When Ni3Fe(100) surface (P4/nmm) (4.9 Å thick film) is calculated with BLYP, the work function is 3.81 eV.
We ran HSE06 on CrRh5(10-10) surface (P-62m) (16.0 Å thick film) and found that its work function is 4.30 eV.
We ran r²SCAN on Sr2PtIn6(10-10) surface (P-3m1) (5.7 Å thick film) and found that its work function is 2.84 eV.
When Sn_{Bi} in a sheet of SiBiTe3 (25% Sn doping) is calculated with LAK, the work function is 4.81 eV.
We ran HSE06 on ZrTiSb2(100) surface (P21) (11.0 Å thick film) and found that its work function is 4.08 eV.
When CoWP2(11-20) surface (P63/mmc) (8.2 Å thick film) is calculated with N12, the work function is 4.60 eV.
We ran LDA on Ca2NiCuSn4(010) surface (Amm2) (10.9 Å thick film) and found that its work function is 4.00 eV.
When a (001) film of Y3AlSe2 (about 13 Å thick (on the ordered crystal's own axes), with La for the outermost Y) is calculated with HSE06 (remark: doubtful), the work function is 2.33 eV.
We ran r²SCAN on HfNb2N(100) surface (P4/nmm) (6.5 Å thick film) and found that its work function is 3.61 eV.
We ran r2SCAN+SOC on BaPt4Al4(001) surface (I4/m) (9.2 Å thick film) and found that its work function is 4.45 eV.
When Cu2Al5(101) surface (I4/mmm) (8.3 Å thick film) is calculated with HSE06, the work function is 4.03 eV.
When Sr2Pt4Si3(100) surface (I-4m2) (6.2 Å thick film) is calculated with HSEsol, the work function is 3.84 eV.